Computed values

r2SCAN gives a Ga atom (bonded to 5 O; 3.24 Å from the defect) at an O vacancy (charge 0; the missing O was bonded to 2 Ga and 1 Zn; nearest metals Ga at 2.3 Å, Zn at 2.7 Å, Ga at 3.1 Å, Ga at 3.2 Å and Zn at 3.5 Å) in InGaZnO₄ (amorphous) (remark: such values missed their lab check; a learned potential made the glass; includes a lasting rearrangement of the glass; the sign means little, as η is near 1) a C_Q (e²qQ/h) of ⁷¹Ga of 10.8 MHz and an asymmetry η_Q of the quadrupole coupling tensor of 0.99.